DFT results

| Crystal | Theory | Unit-cell parameter a [Å] | Lattice constant c [Å] |
|---|---|---|---|
| double perovskite MgLa2GeO6 | r2SCAN meta-GGA | 5.519 | 13.33 |